Calculated properties

Task: estimate the r2SCAN on HSE06 geometries result for Al on C's site next to Mg on C's site in C in Fd-3m (charge +1, spin 1, about C3v symmetry, nucleus: C with 4 C at 1.53 to 1.55 Å, 2.38 Å from the atom with the most spin, mean of 3 alike) (remark: in a test radical the isotropic part was over 25% off the all-electron value).
Answer: ¹³C Fermi contact term a 12.4 MHz and anisotropic ¹³C HFC A_aniso (A∥ = A_iso + 2A_aniso) 2.32 MHz

Q: What does r2SCAN on HSE06 geometries give for vanadium at the Si position in 3C-carborundum in F-43m, no. 216 (3C polytype, charge 0, spin 1/2, about D2d symmetry, nucleus: C with 4 Si at 1.88 to 1.89 Å, 4.76 Å from the atom with the most spin, mean of 8 alike) (remark: in a test radical the isotropic part was over 25% off the all-electron value)?
A: The ¹³C Fermi contact term a is 1.96 MHz and the anisotropic ¹³C HFC A_aniso (A∥ = A_iso + 2A_aniso) is 0.19 MHz.